Calculated properties

compound	system	method	remark	result
solution-phase reaction S(O)₂(OH)(OOH) + Si(OH)(GeH₃)₃ → H₂SO₄ + Si(OH)(GeH₃)₂(OGeH₃) (solvent: water)	undissociated molecules at 1 mol/L in pure water, no explicit solvent	DLPNO-CCSD(T)/CBS//B3LYP-D4 plus ωB97M-V/SMD solvation	checked against only a few measurements	ΔrG(25 °C) -471.4 kJ/mol
reaction H₂O₂ + Si(OH)₃(Ge(GeH₃)₃) → H₂O + Si(OH)₃(OGe(GeH₃)₃) in aqueous solution	undissociated molecules at 1 mol/L in pure water, no explicit solvent	ωB97M-V/SMD//B3LYP-D4	checked against only a few measurements	ΔrG(25 °C) -451.0 kJ/mol; electronic energy difference ΔEel (products minus reactants) -466.8 kJ/mol
solution-phase reaction CH₃C(O)OOH + Si(OH)(CH₃)(OSiH₃)₂ → CH₃COOH + Si(OH)(OCH₃)(OSiH₃)₂ (solvent: water)	undissociated molecules at 1 mol/L in pure water, no explicit solvent	r²SCAN-D4/SMD//B3LYP-D4	checked against only a few measurements	ΔrG(25 °C) -312.6 kJ/mol
solution-phase reaction HOCl + Ge(OH)₃(SiH₃) → HCl + Ge(OH)₃(OSiH₃) (solvent: water)	undissociated molecules at 1 mol/L in pure water, no explicit solvent	PBE0-D3(BJ)/SMD//B3LYP-D4	checked against only a few measurements	ΔrG(25 °C) -341.5 kJ/mol